{"formula": "Mg2AgZn3", "sg": "R-3m", "xc": "r2SCAN", "Zn–Zn nearest-neighbor distance [angstrom]": 2.58, "shortest Ag–Zn distance [angstrom]": 2.63, "shortest Mg–Ag distance [angstrom]": 3.03}